{"formula": "vacancy-ordered double perovskite cesium hexabromostannate", "sg": "Fm3̄m, no. 225", "xc": "HSE06+D3", "heat of formation [eV/atom]": -1.43}
{"formula": "Eu2ZnGe2OS6", "sg": "P-421m", "xc": "LAK", "heat of formation [eV/atom]": -1.44}